Simulation summary

Task: estimate the scalar-relativistic Hartree-Fock result for an isolated pair of neutral Mg and Ba atoms (lowest electronic state found, relative to the separate atoms) (remark: not checked against measurements).
Answer: interaction energy at a separation of 3 Å 0.824 eV, interaction energy at a separation of 3.25 Å 0.544 eV and interaction energy at a separation of 3.5 Å 0.405 eV

Task: estimate the ωB97M-V//ωB97X-D3(BJ) result for the reactant complex of the gas-phase reaction HfCpCl3 + cyclo[OSiH2OSiH2] → Hf(OSiH2OSiH2Cl)CpCl2 (singlet; second reactant: a molecular model of a siloxane ring of two Si; surface modeled: silica) (remark: not checked against measurements).
Answer: relative enthalpy at 298 K (vs. separated reactants) -75.9 kJ/mol

Task: estimate the HSE result for a vacancy on the Si sublattice (V_{Si}) in beta-silicon carbide (3C polytype, charge -1, spin 3/2, about Td symmetry, nucleus: C with 3 Si at 1.83 Å, with the most spin, mean of 4 alike).
Answer: ¹³C isotropic hyperfine parameter a_iso 46.5 MHz, dipolar ¹³C hyperfine coupling constant T (A∥ = a_iso + 2T) 17.4 MHz, N↑ − N↓ in the atom's Voronoi cell 0.603 electrons, s-projected spin magnetization within the atom's PAW sphere 0.030 electrons and integrated p spin density inside the atomic PAW sphere 0.301 electrons

Q: What does r²SCAN-D4/SMD//B3LYP-D4 give for the breaking of a residual Si–Cl bond in SiO2 (modeled as a Si(OSiH3)3-Cl cluster) by HF2⁻ in water (microsolvated by 3 extra waters, 1 mol/L etchant, direct reaction without forming an adduct, not the most favorable path found) (remark: this method missed its lab check)?
A: The effective activation Gibbs energy at 25 °C (maximum rise above the lowest preceding minimum, reactants included) is 44.6 kJ/mol.

Q: What does ωB97M-V//r²SCAN+rVV10 give for the reaction O-H* + HfCp(OMe)3 → O-Hf(OMe)3* + CpH (HfCp(OMe)3 = (cyclopentadienyl)trimethoxohafnium) on amorphous Al2O3 with 7.2 OH per nm² (1.11 nm² cell) (remark: r2SCAN+rVV10 missed its lab check on barriers; a higher saddle may lie on the way; a lower path may exist; crowded by its periodic images; one patch of a glass that a learned potential made; other bonds change too; the slab has a lower form)?
A: The activation barrier from the adsorbed state is 1.26 eV and the apparent barrier (transition state vs. separated reactants) is -0.85 eV.

Q: What does r²SCAN on r²SCAN+rVV10 geometries give for a surface Ru atom (bonded to 9 Ru, and to Cl of the adsorbate; 1.2 Å below the adsorbate-free surface's top heavy atom; one of 2 alike) beside intact adsorbed HfCp2Cl2 on (2×2)-O/Ru(0001) (0.25 ML, hcp hollow) (adsorbed at a surface density of 0.99 × 10¹⁴ per cm²)?
A: The ground-state QTAIM charge of Ru is 0.10 e and the QTAIM charge of Ru in the presence of the core hole, including the hole's charge is -0.19 e.

Q: What does GGA-PBEsol give for N at the Cu/TiN coincidence phase boundary with (111) planes facing each other and Ti-terminated TiN (one solute atom per 0.66 nm², with TiN strained -2.4% and -2.4% to fit a 4:3 surface-cell match at 30° rotation) (remark: the same calculation in r2SCAN missed its lab check; an idealized interface, with no sites tried inside the TiN; the conductor would break within itself first)?
A: The Rice-Wang ΔW_sep per solute, solute retained on the cleaved TiN surface (< 0 embrittling) is -1.47 eV.

Q: What does ωB97X-D3(BJ) give for the bimolecular gas-phase abstraction step SiH3 + PtF6 → SiH3F + PtF5?
A: The Hirshfeld charge of Pt in the first product is 1.01 e, the Si-F distance (new bond, second product) is 1.61 Å, the Mayer bond order of the new Si-F bond in the second product is 1.06 and the Si Hirshfeld charge (product 2) is 0.43 e.

Q: What does LC-ωPBE-D3(BJ)/SMD//B3LYP-D4 with no outer waters give for the aqueous conversion of [Ti(H2NSO3)(OH)3(H2O)2] (distorted octahedral, singlet, ligand bound by 1 amide N) to [Ti(H2NSO3)(OH)3(H2O)] (octahedral, singlet, ligand bound by 1 amide N and 1 sulfuryl O) (balanced by liquid water; ligand, in any protonation state: sulfamate) (remark: not checked against measurements)?
A: The standard Gibbs free energy change at 25 °C is -12.0 kJ/mol.

Q: What does ωB97M-V//ωB97X-D3(BJ) give for the gas-phase ion-pair formation e⁻ + TiCp(NH2)2 → TiCp(NH2)⁺ + NH2⁻ + e⁻ (remark: not checked against measurements)?
A: The thermodynamic energy threshold E_thr at 0 K is 9.19 eV.

Task: estimate the RPBE//rev-vdW-DF2 result for surface decomposition of SiBrCl2* to SiCl2* + Br* on the Si termination of tetragonal-phase WSi2(112) (remark: not checked against measurements).
Answer: surface reaction energy ΔE, each adsorbate in its own cell -0.25 eV

Task: estimate the transition-state theory on rev-vdW-DF2//r²SCAN+rVV10 result for the reaction H2(g) + Cl* → H* + HCl(g) (exchange with a surface group; the two bonds swap partners) at a surface Si atom on Cl-terminated Si0.5Ge0.5(001)-(2×1), pseudomorphically strained to Si (−2.0%) (2.36 nm² surface cell) (remark: not checked against measurements; one random arrangement of the alloy).
Answer: decadic logarithm of the rate per available site in 1/s, from the gas phase over the barrier, at 1 Torr and 400 °C -9.9, decadic logarithm of the rate per available site in 1/s, from the gas phase over the barrier, at 1 Torr and 600 °C -6.7, decadic logarithm of the rate per available site in 1/s, from the gas phase over the barrier, at 1 Torr and 800 °C -4.6 and decadic logarithm of the rate per available site in 1/s, from the gas phase over the barrier, at 1 Torr and 1000 °C -3.2

Task: estimate the r²SCAN+rVV10 result for monoclinic ZrO2 (P21/c) alloyed with La and Ta at 3.12% and 3.12% of the metal sites, respectively (stress-free, Zr30LaTaO64 SQS supercell, one configuration) (remark: not checked against measurements).
Answer: average ion-clamped dielectric constant ε∞ 4.92

Q: What does rev-vdW-DF2//r²SCAN+rVV10 give for tetrakis(dimethylamido)hafnium adsorbed on a full inhibitor layer of butanal (bound by butanal → C4H7O* + ½ H2; 5.6 per nm²), less one molecule per cell, on bare TiN(100) (1.78 nm² cell) (remark: not checked against measurements)?
A: The energy of molecular adsorption, with negative values meaning bound is -0.66 eV.

Task: estimate the r²SCAN result for an arsenic–gallium divacancy (V_{As}–V_{Ga}) in CuAu-type InGaAs2 (net charge 0 e, In/Ga ordering on alternate (001) planes, unlike the near-random real alloy).
Answer: 2-atom average of the As net atomic charge (Bader) at 2.8 Å from the defect center -0.55 e, Bader charge on a single As atom at 3.0 Å from the defect centre -0.54 e, 2-atom average of the In net atomic charge (Bader) at 3.7 Å from the defect center 0.66 e, Bader charge on a single Ga atom at 3.8 Å from the defect centre 0.61 e, Bader charge on a single In atom at 4.2 Å from the defect centre 0.68 e and 3-atom average of the In net atomic charge (Bader) at 4.3 Å from the defect center 0.68 e

Task: estimate the r²SCAN+rVV10 result for one Cr atom on free-standing monolayer 1H-MoTe2 with one Te vacancy in the upper face (at the transition state for passing through).
Answer: energy cost of deforming the sheet 2.11 eV

Q: What does GGA-PBEsol give for Cu3 cluster adsorbed on the bare (100) surface of distorted cubic TaN (minimum-energy configuration found, non-reacted with the surface) (remark: the same calculation in r2SCAN+rVV10 missed its lab check; a soft, vacancy-free slab, unlike the real crystal)?
A: The energy gain per atom on clustering of isolated adatoms (positive if clustering is favourable) is 0.63 eV, the adatom detachment energy (one atom, final state an isolated adatom) is 0.94 eV, the ΔE per atom relative to bulk metal is 1.05 eV and the average binding energy per atom of the supported cluster, free-atom reference (positive = bound) is 3.02 eV.

Q: What does RPBE//r²SCAN+rVV10 give for the etch step (*Si)(*SiH)2SiCl + HCl(g) → (*SiH)2SiCl2 + *SiH (HCl breaking the Si-Si back bond) on H/Si(110) at a coverage of one H on every top-layer Si atom (1.25 nm² surface cell) (remark: r2SCAN+rVV10 missed its lab check on barriers)?
A: The activation energy from the adsorbed state is 2.44 eV, the E(TS) − E(separated reactants) is 2.44 eV and the reverse barrier height is 2.54 eV.

Q: What does ωB97M-V//ωB97X-D3(BJ) give for the gas-phase dissociation GaMe(OH2) → GaMe + H2O (remark: not checked against measurements)?
A: The bond cleavage energy at 0 K is 0.20 eV.

Q: What does HSE give for Ga-site Rh (Rh_{Ga}) in ZB gallium arsenide (remark: a charge may not be stable)?
A: The lowest stable charge state is -2 e.

Q: What does ωB97X-D3(BJ) give for the reactant complex of the gas-phase oxidative addition Ir(acac) + SiH2Cl2 → Ir(SiH2Cl)(acac)Cl (singlet; acac: acetylacetonate)?
A: The S_rel (298 K, 1 bar, separated reactants as zero) is -160.9 J/(mol K) and the Hirshfeld charge of the first reactant fragment is -0.15 e.

Q: What does r²SCAN+rVV10 on rev-vdW-DF2 geometries give for an ordered monolayer of the sulfonic acid C4H10O3S (R-SO3H → RSO3* + ½ H2, R = butyl) on (0001) face of bare cobalt (3.81 molecules per square nanometre, with 1 in the computational cell) (remark: not checked against measurements; uncertain by about 0.2 μB)?
A: The spin moment of the ferromagnetic slab after coating minus that before is 0.4 μB per molecule.

Task: estimate the PBEsol on rescaled r²SCAN geometries result for an unsupported (110) film with a thickness of 0.44 nm, made of Ag (silver) (Fm-3m, No. 225) (3 atomic layers thick, [001] transport direction, T = 300 K) (remark: not checked against measurements).
Answer: ballistic Landauer conductance per width 5.26 G₀/nm, specific ballistic conductance Gb/A 0.948 ×10¹⁵ S/m², conductance per unit cross section relative to bulk in the ballistic limit 1.09 and σ/σ_bulk in the constant relaxation time approximation with τ = τ_bulk 0.944

Q: What does r²SCAN give for an O atom (bonded to 2 Ga and 1 Zn; to 2 Ga and 2 Zn without the defect; 2.59 Å from the defect) at interstitial H (charge -1; as H on metal; nearest metals Zn at 1.6 Å, Ga at 2.6 Å, Ga at 2.7 Å, Ga at 3.1 Å and Ga at 3.1 Å) in amorphous In-Ga-Zn oxide (In:Ga:Zn = 2:3:1) (remark: such values missed their lab check; a learned potential made the glass; usually not the lowest form at this charge)?
A: The oxygen-17 quadrupolar coupling C_Q is 4.92 MHz and the quadrupolar asymmetry parameter ηQ is 0.69.